Computed values

## wurtzite AlN, cobalt hopping between interstitial positions, neutral, unpaired electrons: 1
DFT-r2SCAN results
remark: The lowest form's or the saddle's largest moves, in the smaller cell and then in HSE06, add up to over 0.8 Å, so HSE06's value is less sure
migration barrier within the (0 0 1) plane: 0.80 eV
three-dimensional diffusion barrier (upper limit): 2.03 eV

## orthorhombic YF3, bromine hopping between interstitial positions, +1 charge state
DFT-HSE06 results
energy barrier for migration along [0 1 0]: 1.04 eV

## GeO2 (P3121), Cl migration by the vacancy mechanism, α-quartz, on O's site, paired with a vacancy of O, charge +3
DFT-HSE06 results
remark: The guest and the vacancy have formal charges of one sign, so they may repel, and be kept together only by the definition
energy barrier for migration along [0 0 1]: 2.70 eV
highest transition state energy for dopant hopping: 1.44 eV

## rutile TiO2, fluorine hopping between interstitial positions, +1 charge state
RPA+ on r2SCAN's orbitals results
remark: At the highest saddle the closed shell isn't the lowest electronic state; this method missed its lab check
migration energy barrier in the [1 -1 0] direction: 2.36 eV

## WC-type NbN, vacancy-mediated nitrogen self-diffusion, path: the easiest
r2SCAN on a learned potential's paths results
E_mig: 3.74 eV

## zincblende BN, argon hopping between interstitial positions, neutral
DFT-HSE06 results
remark: this method missed its lab check
migration energy barrier for 3D percolation: 1.26 eV

## zincblende GaP, gold hopping between interstitial positions, +1 charge state
CCSD(T) embedded in RPA+ results
remark: In earlier runs, with structures that HSE06 relaxed itself, its barrier was 0.37 eV, so r2SCAN's may not suit this or the later methods
migration energy barrier for 3D percolation: 0.50 eV

## BaSi2O2N2 (Pbcn), vacancy-mediated barium self-diffusion, ion charge: 2, path: the easiest
HSE06 on a learned potential's paths results
E_mig: 0.76 eV

## corundum Al2O3, vacancy-assisted diffusion of substitutional indium on aluminum sites, -3 charge state
DFT-r2SCAN results
migration energy (E_m) for three-dimensional transport: 2.62 eV
highest transition state energy for dopant hopping: 2.54 eV

## ordered crystalline InGaZnO4, tantalum hopping between interstitial positions, +5 charge state
DFT-r2SCAN results
remark: The r2SCAN search in the smaller supercell gave a path whose top lies 0.4 eV above this path's highest saddle in that same cell; In r2SCAN a form with the displaced host atom further from the guest, or the host further rearranged, lies up to 1.2 eV below the lowest compact form
energy barrier for migration along [0 1 0]: 1.65 eV
diffusion barrier in the (0 0 1) plane (upper limit): 1.93 eV
three-dimensional diffusion barrier (upper limit): 2.74 eV

## monoclinic ZrO2, cobalt hopping between interstitial positions, +3 charge state, unpaired electrons: 2
DFT-HSE06 results
remark: If the spin changes on the way, to 4 unpaired electrons, the barrier in r2SCAN could be as low as 2.93 eV
migration barrier within the (1 0 0) plane: 2.80 eV

## zincblende ZnTe, silicon hopping between interstitial positions, +2 charge state
RPA+ on r2SCAN's orbitals results
remark: this method missed its lab check
migration energy barrier for 3D percolation: 1.17 eV

## zincblende ZnSe, molybdenum hopping between interstitial positions, +3 charge state, unpaired electrons: 3
DFT-r2SCAN results
remark: this method missed its lab check
migration energy barrier for 3D percolation: 1.44 eV

## Ga2O3 (C2/m), Ni migration by the interstitial mechanism, β-phase, charge +1, unpaired electrons: 1
DFT-HSE06 results
energy barrier for migration along [0 1 0]: 0.08 eV

## Tb5O4(SeO3)2Cl3 (C2/m), vacancy-mediated chlorine self-diffusion, ion charge: -1, path: the easiest
r2SCAN on a learned potential's paths results
E_mig: 0.80 eV

## ordered zincblende SiGe, tantalum hopping between interstitial positions, +1 charge state, unpaired electrons: 2
RPA+ on r2SCAN's orbitals results
remark: r2SCAN's gap at that k-point is only 0.44 eV in one structure, and the RPA is unsure at small gaps
migration energy barrier for 3D percolation: 2.13 eV